Relaxed structures from a DFT study of Ti(N(CH3)2)2Cl2 adsorbed on Al-terminated γ-TiAl(110) precovered with 6.6 H per nm²

They can include metastable forms and reference structures, such as a clean host or a free molecule. Learned potentials proposed many of the starting structures, and made any amorphous part.

A slab (Al48C4Cl2H21N2Ti37), relaxed in rev-vdW-DF2 with the first 48 atoms held:
114
Lattice="12.1905 0 0 -4.0635 11.2331 0 0 0 25" pbc="T T F"
Al 0 1.404 6
Al 4.064 1.404 6
Al 8.127 1.404 6
Al 0 4.212 6
Al 4.064 4.212 6
Al 8.127 4.212 6
Al 0 7.021 6
Al 4.064 7.021 6
Al 8.127 7.021 6
Al 0 9.829 6
Al 4.064 9.829 6
Al 8.127 9.829 6
Ti 2.032 0 7.404
Ti 6.095 0 7.404
Ti 10.159 0 7.404
Ti 2.032 2.808 7.404
Ti 6.095 2.808 7.404
Ti 10.159 2.808 7.404
Ti -2.032 5.617 7.404
Ti 2.032 5.617 7.404
Ti 6.095 5.617 7.404
Ti -2.032 8.425 7.404
Ti 2.032 8.425 7.404
Ti 6.095 8.425 7.404
Al 0 1.404 8.808
Al 4.064 1.404 8.808
Al 8.127 1.404 8.808
Al 0 4.212 8.808
Al 4.064 4.212 8.808
Al 8.127 4.212 8.808
Al 0 7.021 8.808
Al 4.064 7.021 8.808
Al 8.127 7.021 8.808
Al 0 9.829 8.808
Al 4.064 9.829 8.808
Al 8.127 9.829 8.808
Ti 2.032 0 10.212
Ti 6.095 0 10.212
Ti 10.159 0 10.212
Ti 2.032 2.808 10.212
Ti 6.095 2.808 10.212
Ti 10.159 2.808 10.212
Ti -2.032 5.617 10.212
Ti 2.032 5.617 10.212
Ti 6.095 5.617 10.212
Ti -2.032 8.425 10.212
Ti 2.032 8.425 10.212
Ti 6.095 8.425 10.212
Al -0.007 1.379 11.589
Al 8.122 1.382 11.582
Al 4.079 1.462 11.618
Al -0.05 4.214 11.615
Al 8.173 4.232 11.609
Al -0.039 7.009 11.611
Al 8.172 7.026 11.63
Al 4.026 9.776 11.618
Al 8.131 9.839 11.597
Al 0.027 9.852 11.59
Al 4.065 4.231 11.662
Al 4.058 6.995 11.656
Ti 6.102 0.036 13.032
Ti 2.124 0.063 13.024
Ti 10.151 2.727 13.003
Ti -1.986 8.505 13.006
Ti 6.013 11.155 13.028
Ti 1.906 2.842 13.094
Ti 6.246 2.866 13.091
Ti 1.866 5.595 13.096
Ti 6.25 5.625 13.104
Ti 1.913 8.347 13.089
Ti 6.161 8.376 13.091
Ti -2.028 5.628 13.214
Al 8.153 9.896 14.235
Al -0.048 1.299 14.259
Al 8.118 1.326 14.318
H 10.019 1.339 14.3
H 6.082 1.435 14.331
Al 4.079 1.538 14.31
Al 4.067 4.251 14.301
Al 4.038 6.944 14.3
Al 3.908 9.725 14.348
H 5.762 9.775 14.343
H -1.758 9.893 14.312
Al 0.11 9.92 14.34
H 1.881 1.418 14.351
H 1.596 4.216 14.407
H 6.497 4.244 14.429
H 1.66 6.971 14.424
H 6.506 7.013 14.41
Al 8.318 4.126 14.479
Al -0.167 7.114 14.479
Al -0.219 4.088 14.58
Al 8.33 7.163 14.568
Ti -2.033 5.634 16.092
N -0.387 4.136 16.532
N 8.509 7.115 16.524
H 10.569 2.393 16.62
H -2.448 8.861 16.6
H 1.351 5.384 16.676
H 6.774 5.865 16.68
Cl 8.56 3.997 16.873
Cl -0.432 7.258 16.876
H 0.074 2.143 17.128
C -0.779 2.852 17.149
C 8.9 8.405 17.132
H 8.047 9.112 17.105
H 1.594 3.693 17.165
C 0.88 4.537 17.188
C 7.244 6.716 17.186
H 6.529 7.559 17.158
H -1.071 2.991 18.205
H 0.714 4.819 18.242
H 7.414 6.443 18.242
H 9.192 8.272 18.19

A slab (Al48C4Cl2H21N2Ti37), relaxed in rev-vdW-DF2 with the first 48 atoms held:
114
Lattice="12.1905 0 0 -4.0635 11.2331 0 0 0 25" pbc="T T F"
Al 0 1.404 6
Al 4.064 1.404 6
Al 8.127 1.404 6
Al 0 4.212 6
Al 4.064 4.212 6
Al 8.127 4.212 6
Al 0 7.021 6
Al 4.064 7.021 6
Al 8.127 7.021 6
Al 0 9.829 6
Al 4.064 9.829 6
Al 8.127 9.829 6
Ti 2.032 0 7.404
Ti 6.095 0 7.404
Ti 10.159 0 7.404
Ti 2.032 2.808 7.404
Ti 6.095 2.808 7.404
Ti 10.159 2.808 7.404
Ti -2.032 5.617 7.404
Ti 2.032 5.617 7.404
Ti 6.095 5.617 7.404
Ti -2.032 8.425 7.404
Ti 2.032 8.425 7.404
Ti 6.095 8.425 7.404
Al 0 1.404 8.808
Al 4.064 1.404 8.808
Al 8.127 1.404 8.808
Al 0 4.212 8.808
Al 4.064 4.212 8.808
Al 8.127 4.212 8.808
Al 0 7.021 8.808
Al 4.064 7.021 8.808
Al 8.127 7.021 8.808
Al 0 9.829 8.808
Al 4.064 9.829 8.808
Al 8.127 9.829 8.808
Ti 2.032 0 10.212
Ti 6.095 0 10.212
Ti 10.159 0 10.212
Ti 2.032 2.808 10.212
Ti 6.095 2.808 10.212
Ti 10.159 2.808 10.212
Ti -2.032 5.617 10.212
Ti 2.032 5.617 10.212
Ti 6.095 5.617 10.212
Ti -2.032 8.425 10.212
Ti 2.032 8.425 10.212
Ti 6.095 8.425 10.212
Al 0.015 1.4 11.584
Al 8.12 1.373 11.605
Al 4.057 1.461 11.62
Al -0.041 4.226 11.618
Al 8.164 4.205 11.623
Al -0.042 7.012 11.608
Al 8.171 6.999 11.616
Al 4.05 9.79 11.636
Al 8.137 9.834 11.575
Al -0.001 9.852 11.583
Al 4.068 4.24 11.66
Al 4.063 7.011 11.666
Ti 2.074 0.047 13.004
Ti 10.181 2.728 13.001
Ti -2.03 8.477 12.997
Ti 6.114 11.169 13.011
Ti 6.046 0.007 13.051
Ti 6.182 2.835 13.106
Ti 1.921 2.906 13.083
Ti 1.877 5.648 13.102
Ti 6.25 5.608 13.112
Ti 1.891 8.407 13.104
Ti 6.239 8.374 13.095
Ti 10.154 5.596 13.215
Al 0.086 1.347 14.288
Al 8.153 1.284 14.28
H 10.375 1.337 14.294
H 5.792 1.418 14.343
Al 3.93 1.522 14.349
Al 4.052 4.296 14.302
Al 4.061 7.01 14.303
Al 4.065 9.745 14.302
H 6.225 9.805 14.344
H -2.049 9.869 14.273
Al -0.066 9.915 14.317
Al 8.177 9.889 14.268
H 6.483 4.216 14.436
H 1.636 4.269 14.409
H 1.622 7.021 14.433
H 6.525 6.996 14.412
H 1.818 9.847 14.357
Al 8.31 4.07 14.477
Al -0.2 7.116 14.482
Al -0.186 4.107 14.575
Al 8.341 7.115 14.581
Ti 10.158 5.59 16.096
N -0.39 4.109 16.529
N 8.518 7.089 16.533
H 10.557 2.368 16.551
H -2.427 8.827 16.597
H 1.346 5.35 16.737
H 6.778 5.849 16.702
Cl 8.552 3.97 16.88
Cl -0.428 7.222 16.878
H 0.061 2.095 17.06
C -0.791 2.805 17.099
C 8.918 8.38 17.131
H 8.068 9.092 17.102
H 1.578 3.644 17.182
C 0.866 4.489 17.217
C 7.255 6.7 17.202
H 6.544 7.546 17.173
H 11.102 2.91 18.158
H -2.981 8.254 18.189
H 0.682 4.741 18.276
H 7.427 6.43 18.258

A slab (Al48C4Cl2H21N2Ti37, net moment 0.2 μB), relaxed in rev-vdW-DF2 with the first 48 atoms held:
114
Lattice="12.1905 0 0 -4.0635 11.2331 0 0 0 25" pbc="T T F"
Al 0 1.404 6
Al 4.064 1.404 6
Al 8.127 1.404 6
Al 0 4.212 6
Al 4.064 4.212 6
Al 8.127 4.212 6
Al 0 7.021 6
Al 4.064 7.021 6
Al 8.127 7.021 6
Al 0 9.829 6
Al 4.064 9.829 6
Al 8.127 9.829 6
Ti 2.032 0 7.404
Ti 6.095 0 7.404
Ti 10.159 0 7.404
Ti 2.032 2.808 7.404
Ti 6.095 2.808 7.404
Ti 10.159 2.808 7.404
Ti -2.032 5.617 7.404
Ti 2.032 5.617 7.404
Ti 6.095 5.617 7.404
Ti -2.032 8.425 7.404
Ti 2.032 8.425 7.404
Ti 6.095 8.425 7.404
Al 0 1.404 8.808
Al 4.064 1.404 8.808
Al 8.127 1.404 8.808
Al 0 4.212 8.808
Al 4.064 4.212 8.808
Al 8.127 4.212 8.808
Al 0 7.021 8.808
Al 4.064 7.021 8.808
Al 8.127 7.021 8.808
Al 0 9.829 8.808
Al 4.064 9.829 8.808
Al 8.127 9.829 8.808
Ti 2.032 0 10.212
Ti 6.095 0 10.212
Ti 10.159 0 10.212
Ti 2.032 2.808 10.212
Ti 6.095 2.808 10.212
Ti 10.159 2.808 10.212
Ti -2.032 5.617 10.212
Ti 2.032 5.617 10.212
Ti 6.095 5.617 10.212
Ti -2.032 8.425 10.212
Ti 2.032 8.425 10.212
Ti 6.095 8.425 10.212
Al -0.028 1.395 11.58
Al 4.079 1.449 11.643
Al 8.145 1.378 11.584
Al -0.042 4.234 11.61
Al 8.167 4.224 11.608
Al -0.036 7.026 11.614
Al 8.173 7.005 11.613
Al 4.046 9.766 11.616
Al 8.129 9.832 11.575
Al 0.004 9.873 11.6
Al 4.063 4.216 11.671
Al 4.056 6.991 11.662
Ti 2.012 0.079 13.027
Ti 10.154 2.78 12.971
Ti -2.027 8.515 13.007
Ti 6.06 11.116 12.996
Ti 6.173 0.001 13.055
Ti 6.269 2.824 13.118
Ti 1.857 2.854 13.107
Ti 1.87 5.62 13.109
Ti 6.243 5.585 13.104
Ti 6.228 8.336 13.08
Ti 1.914 8.401 13.11
Ti -2.023 5.644 13.204
Al -0.204 1.337 14.296
Al 8.327 1.31 14.341
H 1.635 1.421 14.348
Al 4.06 1.511 14.291
Al 4.06 4.219 14.304
Al 4.059 6.947 14.301
Al 4.066 9.684 14.314
H 6.002 9.748 14.32
H -2.195 9.898 14.301
Al 8.107 9.878 14.267
Al -0.049 9.981 14.299
H 6.494 1.38 14.363
H 1.58 4.237 14.41
H 6.533 4.218 14.439
H 1.62 7.016 14.434
H 6.498 6.972 14.405
H 1.831 9.851 14.354
Al 8.351 4.125 14.482
Al -0.196 7.155 14.484
Al -0.238 4.119 14.587
Al 8.319 7.123 14.574
Ti -2.029 5.658 16.104
N -0.362 4.193 16.543
N 8.491 7.109 16.532
H 1.363 5.468 16.621
H -2.49 8.871 16.604
H 10.622 2.435 16.701
H 6.775 5.833 16.687
Cl 8.584 3.991 16.872
Cl -0.45 7.316 16.879
H 1.641 3.789 17.132
C 8.857 8.41 17.129
H 7.993 9.106 17.087
H 0.14 2.223 17.18
C -0.722 2.919 17.2
C 0.916 4.624 17.159
C 7.231 6.693 17.191
H 6.503 7.526 17.158
H 0.77 4.923 18.212
H 7.401 6.426 18.248
H 9.138 8.294 18.191
H -0.992 3.083 18.259

A slab (Al48H9Ti36), relaxed in rev-vdW-DF2 with the first 48 atoms held:
93
Lattice="12.1905 0 0 -4.0635 11.2331 0 0 0 25" pbc="T T F"
Al 0 1.404 6
Al 4.064 1.404 6
Al 8.127 1.404 6
Al 0 4.212 6
Al 4.064 4.212 6
Al 8.127 4.212 6
Al 0 7.021 6
Al 4.064 7.021 6
Al 8.127 7.021 6
Al 0 9.829 6
Al 4.064 9.829 6
Al 8.127 9.829 6
Ti 2.032 0 7.404
Ti 6.095 0 7.404
Ti 10.159 0 7.404
Ti 2.032 2.808 7.404
Ti 6.095 2.808 7.404
Ti 10.159 2.808 7.404
Ti -2.032 5.617 7.404
Ti 2.032 5.617 7.404
Ti 6.095 5.617 7.404
Ti -2.032 8.425 7.404
Ti 2.032 8.425 7.404
Ti 6.095 8.425 7.404
Al 0 1.404 8.808
Al 4.064 1.404 8.808
Al 8.127 1.404 8.808
Al 0 4.212 8.808
Al 4.064 4.212 8.808
Al 8.127 4.212 8.808
Al 0 7.021 8.808
Al 4.064 7.021 8.808
Al 8.127 7.021 8.808
Al 0 9.829 8.808
Al 4.064 9.829 8.808
Al 8.127 9.829 8.808
Ti 2.032 0 10.212
Ti 6.095 0 10.212
Ti 10.159 0 10.212
Ti 2.032 2.808 10.212
Ti 6.095 2.808 10.212
Ti 10.159 2.808 10.212
Ti -2.032 5.617 10.212
Ti 2.032 5.617 10.212
Ti 6.095 5.617 10.212
Ti -2.032 8.425 10.212
Ti 2.032 8.425 10.212
Ti 6.095 8.425 10.212
Al -0.03 1.396 11.601
Al 4.072 1.434 11.648
Al 8.149 1.381 11.6
Al -0.03 4.215 11.596
Al 8.156 4.21 11.596
Al -0.022 7.044 11.602
Al 4.056 6.991 11.649
Al 8.158 7.028 11.598
Al 4.055 9.786 11.618
Al 8.126 9.83 11.6
Al 0.005 9.87 11.618
Al 4.062 4.212 11.661
Ti 10.147 2.777 12.999
Ti -2.025 5.649 12.999
Ti -2.014 8.525 13.042
Ti 6.083 11.135 13.039
Ti 6.178 0.006 13.082
Ti 1.986 0.066 13.058
Ti 1.899 2.833 13.091
Ti 6.233 2.809 13.096
Ti 1.889 5.615 13.099
Ti 6.223 5.591 13.087
Ti 1.967 8.418 13.085
Ti 6.164 8.359 13.053
Al 4.064 1.485 14.296
Al 4.06 4.213 14.297
Al 4.06 6.943 14.296
Al 4.066 9.71 14.33
H 5.996 9.747 14.336
Al 8.1 9.831 14.342
H -2.206 9.903 14.335
Al -0.043 9.945 14.335
Al -0.21 1.376 14.376
H 1.621 1.423 14.361
H 6.492 1.395 14.374
Al 8.325 1.351 14.386
Al -0.248 4.214 14.389
H 1.578 4.218 14.382
H 6.545 4.207 14.379
Al 8.367 4.21 14.388
H 1.614 7.033 14.373
H 6.483 6.996 14.361
Al 8.324 7.048 14.373
Al -0.21 7.074 14.389
H 1.846 9.841 14.362
